First-principles data

Mg2MnN3 in P-1 by DFT (PBEsol) => net spin moment 0.00 Bohr magnetons per atom